Crystal; Space group; Case; Functional; Remark; Result
CrMn₂Ni(110) surface; P4/mmm, no. 123; 4.1 Å thick film; GGA-PBEsol; doubtful; theoretical bandgap energy 0.00 eV
Mg₂PdBi(110) surface; P4/mmm, no. 123; 7.0 Å thick film; r²SCAN; -; electronic density of states near the Fermi level (within about 0.2 eV) 0.262 states/eV per atom
hcp cadmium; -; Cᵢ⁰, 36-site supercell, all Δμ = 0 relative to the elemental phases; MACE-MPA-0 (machine-learned potential); -; defect formation energy 3.40 eV
CaMg₅As₄; P-3m1, no. 164; In(Mg) (site 1 of 3), 1 out of 35; PET-OMat-S (machine-learned potential); -; substitution energy E_sub 1.38 eV
ZrTi₂VN₄; F222, no. 22; v(Zr)⁰, 32-site supercell, all Δμ = 0 relative to the elemental phases; r2SCAN+rVV10; doubtful: it includes the strain energy of another functional's geometry; defect formation energy 3.87 eV
BaInAs; Pnma; (001) surface, 9.5 Å film; HSE; doubtful: it includes the strain energy of another functional's geometry; surface energy per unit area 0.48 J/m²
LiLaGe₂; Pnma, no. 62; V(La)⁰, 32-site supercell, all Δμ = 0 relative to the elemental phases; MACE-MPA-0 (machine-learned potential); -; defect formation energy 3.44 eV
K2MnCl4Br2; I4/mmm; Re substituting for Mn, 1 in 4; r²SCAN; -; "length of lattice vector a 7.012 Å; lattice parameter c 10.04 Å; average distance from the dopant site to its 6 nearest neighbors 2.414 Å; volume change per atom 1.264 %"
Au₃AgCu₂(101) surface; P4/mmm, no. 123; 10.9 Å thick film; r²SCAN; -; electronic density of states near the Fermi level (within about 0.2 eV) 0.294 states/eV per atom
ScHf3Te8; C2/m; sheet, 1 layer; LDA; -; electronic density of states near the Fermi level (within about 0.2 eV) 0.216 states/eV per atom
Ca₃MgTi₄O₁₂; Pm, no. 6; -; WC; doubtful: it includes the strain energy of another functional's geometry; mixing energy relative to CaTiO₃ and MgTiO₃ in the Pnma structure 13.12 meV/atom
ScInTe₂; -; thin (10-10)-oriented layer, film thickness ~11 Å, plane indexed on the ordered lattice; r²SCAN; -; electronic density of states near the Fermi level (within about 0.2 eV) 0.296 states/eV per atom